formula	symmetry	system	method	theoretical band gap [eV]	observed
rhombohedral RbRhF₆	R3̄m	-	HSEsol	1.90	-
tetragonal Al₃AsSb₂	I4̄m2	-	DD-RSH-CAM	1.53	-
cubic Ta₂NbRu	Fm3̄m	-	DFT-HSE06	0.00	-
tetragonal Ag₂CdTiTe₄	I4̄2m	-	DFT-r2SCAN	0.46	-
La4S2TeSeH4	C2/m	-	TPSSh	2.58	-
orthorhombic Y₂ScRh₃Ni₃In₃	Imm2	+0.5% biaxial strain in the (010) plane	HSE12s	0.00	-
tetragonal V₂Ru₃Zn	P4/mmm	-1.6% uniaxial strain along [001]	HSE12	0.00	-
monoclinic SiSeH₂	Cm	-	DFT-HSE06	2.54	-
orthorhombic ordered In₀.₅Al₀.₅As₀.₅Sb₀.₅	Pmm2	at 0.5 GPa	M06-SX	0.93	-
hexagonal Pt₃Rh	P6₃/mmc	-	DFT-PBEsol	0.00	-
orthorhombic PbCd₂Se₃	Imm2	-	DD-RSH-CAM	2.60	-
Mg2Rh2Ge	C2/m	-	HSE12s	0.00	-
cubic ZrPtSi	F4̄3m	-	HSEsol	1.74	-
MgHgSn2P4	I-4	+0.8% uniaxial strain along [001]	DFT-r2SCAN	0.95	-
half-Heusler HfPtGe	F4̄3m	+0.8% biaxial strain in the (111) plane	B3PW91	2.00	-
YFe2Ga2C	P4/mmm	+3% biaxial strain in the (001) plane	DFT (LDA)	0.00	-
Co3PtGeSi3	R3	-	DFT-HSE06	0.00	-
CdSiP2	I-42d	at 0.5 GPa	evGW0@r2SCAN	1.92	CdSiP2 (I-42d) at ambient pressure: band gap 2.1 eV (single crystal)
monoclinic Nb₄VCrC₂N₄	Cm	-1.5% biaxial strain in the (100) plane	DFT-HSE06	0.00	-
tetragonal LiFeBr₄	I4̄	on the lattice of LiFeCl4	LAK	1.62	-
tetragonal Na₂Te (sodium telluride)	P4/nmm	-	DD-RSH-CAM	2.83	-
orthorhombic YGaAlAs₃	C222₁	-	DFT-HSE06	1.73	-
monoclinic TlHgFCl₂	P2₁/m	-	rev-vdW-DF2	2.15	-
Cu2ZnSiS2Te2	C2	-1.5% biaxial strain in the (001) plane	r2SCAN+D4+SOC	1.09	-
trigonal HfSn₂O₆	P3̄1m	-	r2SCANh	4.61	-
Rb2AcYTe2S2	P2/m	-	DFT-HSE06	2.65	-
tetragonal Cs₂CaMgAs₂	P4̄m2	-	HISS	2.13	-
monoclinic AlB₂N₃	Cm	+2% biaxial strain in the (001) plane, other dimensions held	AK13	3.73	-
tetragonal PdInSb	P4/nmm	-	rSCAN	0.00	-
rhombohedral BiAlO₃	R3c	+2.25% shear strain between [1-100] and [11-20]	DFT (LDA)	2.47	-
tetragonal CsTl₂NbTe₄	I4̄2m	-	DD-r2SCANH	2.50	-
tetragonal KCuO	I4/mmm	-	DFT-PBEsol	1.22	-